AgCd2BS4 [I-42m], (102) surface by DFT (r2SCAN) => surface formation energy 0.38 J/m²
TlMg3Zn8Te12 [P1] by HSEsol => calculated energy band gap 0.92 eV